At the DFT (r2SCAN) level, orthorhombic Eu2 Ge3 Li1 in Pnnm, No. 58 shows a L* of 69, a redness (a*) of 0.00, a CIE b* of 0.00 and a C* of 1. According to r²SCAN+rVV10, AgTa2S4 in P3m1 has a L* of 60, a redness (a*) of 2, a CIE b* of -10 and a C* of 10. According to DFT (r2SCAN), monoclinic Ag1 Au6 Ba2 Bi1 in C2/m, No. 12 has a L* of 82, a redness (a*) of 0.00, a CIE b* of 5 and a C* of 5. According to DFT (r2SCAN), orthorhombic Al3 Si4 Sr2 in Cmce, No. 64 has a L* of 82, a redness (a*) of 0.00, a CIE b* of 1 and a C* of 1. According to DFT (r2SCAN), Ti6CoNi2 in Amm2 has a L* of 77, a redness (a*) of 1, a CIE b* of -2 and a C* of 3. According to DFT (r2SCAN), monoclinic Al4 La3 Mg7 in C2/m, No. 12 has a L* of 82, a redness (a*) of -1, a CIE b* of 0.00 and a C* of 1. At the DFT (r2SCAN) level, trigonal Ag4 Ga7 Zn1 in P-3m1, No. 164 shows a L* of 92, a redness (a*) of 0.00, a CIE b* of 1 and a C* of 1. At the r²SCAN+rVV10 level, tetragonal As1 Sn1 in I4mm, No. 107 shows a L* of 83, a redness (a*) of -3, a CIE b* of -4 and a C* of 5.